First-principles data

With r2SCAN, we obtain for the La2Ti2O7(110) surface (space group Cmc2_1) (terminated by O over Ti and O) a calculated Eg(surface) of 3.28 eV.
With r2SCAN with HSE06 band edges, we obtain for Cl on the O site (Cl_O) in NaCa2IO6 (space group P2_1/c) (4e (0.26, 0.73, 0.43)) a number of singly occupied orbitals in the +1 charge state of 0.00, a number of singly occupied orbitals in the 0 charge state of 1 and a number of singly occupied orbitals in the -1 charge state of 0.00.
Calculations on the dilute limit of Ta doping in Mo9Se11 (space group P6_3/m) with r2SCAN (remark: it replaces Mo) yield an E_sol at the solubility limit of 0.06 eV and a volume change of 3.4 Å³ per solute atom.
Calculations on a Ge monovacancy (V_Ge) in Na2Ga2GeO6 (space group C2/m) (at the chemical potential limit most favorable to the defect) with r2SCAN with HSE06 band edges (remark: further charges may be stable) yield a formation energy in the +1 charge state with the Fermi level at the valence band maximum of 5.60 eV, a formation energy in the 0 charge state with the Fermi level at the valence band maximum of 7.01 eV, a formation energy in the -1 charge state with the Fermi level at the valence band maximum of 9.26 eV, a formation energy in the -2 charge state with the Fermi level at the valence band maximum of 11.60 eV, a formation energy in the -3 charge state with the Fermi level at the valence band maximum of 13.77 eV and a formation energy in the -4 charge state with the Fermi level at the valence band maximum of 17.81 eV.
Calculations on PtB2S4O16 (space group P-1) with r2SCAN+rVV10 yield a monolayer EA of 4.71 eV, a monolayer thickness t (top to bottom atomic plane) of 5.44 Å, a layer-to-layer distance in the crystal of 5.21 Å and a shortest interlayer contact of 2.90 Å.
With RPA+ on HSE06's orbitals, we obtain for Cu diffusing interstitially in rutile GeO2 (1+ charge state) (remark: this method missed its lab check) a migration energy barrier in the [0 0 1] direction of 0.07 eV.
Calculations on a random alloy of Sc0.5In0.5NbO4 (space group P2/c) with HSE06 yield a calculated E_gap with SO coupling of 4.99 eV, a calculated smallest direct band-gap energy Eg,dir of 5.20 eV and a calculated band gap bowing parameter of 0.90 eV.
With HSE06, we obtain for the (110) surface of Cs2HgO2 (space group I4/mmm) (ending in Cs2HgO2 over Cs2HgO2, from the bulk band edges) an electron affinity (EA) of 1.14 eV.
With r2SCAN with HSE06 band edges, we obtain for Cl on the F site (Cl_F) in ZrF4 (space group P2_1/c) (4e (0.14, 0.66, 0.52)) (remark: further charges may be stable) a (2+/4+) CTL above the VBM of 0.88 eV, a (2+/4+) CTL below the CBM of 6.97 eV, a (1+/2+) CTL above the VBM of 2.15 eV, a (1+/2+) CTL below the CBM of 5.69 eV, a (0/1+) CTL above the VBM of 2.34 eV and a (0/1+) CTL below the CBM of 5.50 eV.
With r2SCAN, we obtain for the random-alloy phase of VxTi1−xN (x = 0.75) (space group Fm-3m) a site-averaged size of the atomic-sphere spin moment on titanium of 0.06 μB and a site-averaged size of the atomic-sphere spin moment on vanadium of 1.15 μB.
Calculations on the (102) surface of HgBeS2 (space group I-42d) (ending in S over Hg2Be2S2, from the bulk band edges) with r2SCAN yield an electron affinity (EA) of 4.38 eV.
With r2SCAN with HSE06 band edges, we obtain for F on the Te site (F_Te) in La2O2Te (space group I4/mmm) a number of singly occupied orbitals in the +1 charge state of 0.00 and a number of singly occupied orbitals in the 0 charge state of 1.
With r2SCAN+rVV10, we obtain for the random-alloy phase of SnS1−xTex (x = 0.375) (space group Pnma) a mixing energy of 28.0 meV atom⁻¹, an alloy interaction parameter of 0.239 eV per shared site, a D_calc of 5.57 g/cm^3 and a volume in excess of the Vegard's law prediction of 2.0 %.
Calculations on Ge on La's site next to a vacancy of O in hexagonal La2O3 (space group P-3m1) with HSE06 (remark: shallow levels aren't counted) yield a highest stable charge state of 3 e and a most negative stable charge state of -3 e.
With r2SCAN with HSE06 band edges, we obtain for S on F's site in CaF2 (space group Fm-3m) (remark: further charges may be stable) a ZPL energy for hole capture by the -1 charge state of 4.83 eV, a dFC (hole capture, initial charge state -1) of 1.42 eV, a mean phonon energy ħω for hole capture at q = -1 of 46 meV, a lower bound on the Huang–Rhys factor S for hole capture in charge state -1 of 30.8, a classical nonradiative hole-trapping barrier (defect charge -1 before capture) of 2.05 eV and a PL peak position for radiative hole capture by the -1 charge state of 3.41 eV.
With r2SCAN+rVV10, we obtain for NiGeTe4 (space group P2/m) an exfoliation energy per unit area of 24.5 meV/Å^2, an E_exfol/atom of 105 meV atom⁻¹, an exfoliation energy for a more favorable stacking order of 30.1 meV/Å^2, a density of states D(EF) of the free-standing layer of 0.59 per eV per atom and a monolayer WF of 4.94 eV.
Calculations on the La–Y complex (La_Hf–Y_Hf) in HfSiO4 (space group I4_1/amd) with PBE0 yield an Eb (> 0 is attractive) for La_Hf[1+] + Y_Hf[1-] → (La_Hf-Y_Hf)[0] of 0.19 eV, an Eb (> 0 is attractive) for La_Hf[0] + Y_Hf[1-] → (La_Hf-Y_Hf)[1-] of 0.02 eV and an Eb (> 0 is attractive) for La_Hf[1-] + Y_Hf[1-] → (La_Hf-Y_Hf)[2-] of -0.31 eV.
Calculations on the (130) surface of La4HfN5 (space group I4) (ending in N over La4HfN3) with r2SCAN yield a surface energy γ of 0.75 J m⁻².
Calculations on the Cs3NaPb4(110) surface (space group Cmcm) (terminated by 2 Cs over Pb, from the bulk band edges) with HSE06 yield an electron affinity (EA) of 1.44 eV.
Calculations on a neutral Mg monovacancy (V_Mg) in Ca2MgZn5 (space group Cmcm) (Mg-rich conditions) with r2SCAN yield an energy of formation of 0.44 eV.
Calculations on O vacancy in CaWO4 (space group I41/a) with r2SCAN with HSE06 band edges (remark: further charges may be stable) yield an emission linewidth at 300 K for electron capture by the +2 charge state of 0.74 eV.
Calculations on the (0001) surface of Sc5Bi3S (space group P63/mcm) (ending in ScS (out of Sc2S) over Sc3Bi3) with r2SCAN yield an electron work function of 3.32 eV.
Calculations on Pt vacancy in BaLa2PtO5 (space group P4/mbm) with r2SCAN with HSE06 band edges (remark: further charges may be stable) yield a number of singly occupied orbitals in the +2 charge state of 0.00, a number of singly occupied orbitals in the -1 charge state of 1 and a number of singly occupied orbitals in the -2 charge state of 0.00.
Calculations on the KEr(SO4)2(021) surface (space group P2_1/c) (terminated by K (out of KS) over O, O, K, O, S (out of KS) and S, from the bulk band edges) with HSE06 (remark: 4f levels left out) yield an ionization potential of 8.15 eV.